According to r2SCAN, Na diffusion via vacancies in Pd2Si (P-62m, No. 189) (on the Pd sublattice, in a pair with one Pd vacancy) (remark: this method missed its lab check) has an activation energy of diffusion at a fixed vacancy concentration of 1.06 eV.